DFT results

PBEsol run on Zr₃WMo₂N₆ (No. 146) finished: compression modulus = 309 GPa
PET-MAD-S 1.6 (machine-learned potential) run on In₂GaAsSb₂ (No. 156), (112̄0)-oriented surface, 4.5 Å film finished: surface formation energy = 0.43 J/m²
PBEsol run on L12 Pt3Fe (Pm-3m), (111) surface, 4.5 Å film (remark: not the ground state) finished: electron work function = 5.52 eV
SCAN run on Al₃PAs₂ (No. 156), (112̄0)-oriented surface, 8.0 Å film (remark: doubtful: it includes the strain energy of another functional's geometry) finished: surface formation energy = 0.91 J/m²
SevenNet-0 (machine-learned potential) run on Sc₂GaPO₇ (No. 8) finished: max. Γ phonon freq. (computed cell) = 1080 cm⁻¹
AM05 run on MgGaAlSe4 (I-4), neutral Mg interstitial, 35-atom cell, from the pure elements (remark: doubtful: it includes the strain energy of another functional's geometry) finished: formation enthalpy = 1.51 eV
r²SCAN run on CdIn₁₃As₈Sb₆ (No. 1) finished: lattice parameter along the a axis = 7.694 angstrom, b lattice parameter = 11.74 angstrom, cell length c = 11.78 angstrom
r²SCAN run on SrZn₂Sb₂ (No. 164), neutral strontium vacancy defect, 30-atom cell finished: electronic DOS in a window of about ±0.4 eV centered on the Fermi energy = 0.210 states/eV per atom
LDA run on In₂SeS (No. 160), two-dimensional structure, 4 layers (remark: doubtful) finished: EA = 4.74 eV
PBEsol run on delafossite PtCoO₂, (112̄0)-oriented surface, 7.0 Å film finished: surface formation energy = 1.83 J/m²
PBEsol run on VTiCN (No. 160), (112̄0)-oriented surface, 5.9 Å film finished: electronic DOS in a window of about ±0.2 eV centered on the Fermi energy = 0.594 states/eV per atom
PBEsol run on InGaPAs (No. 156), (112̄0)-oriented surface, 8.3 Å film finished: ionization energy = 5.29 eV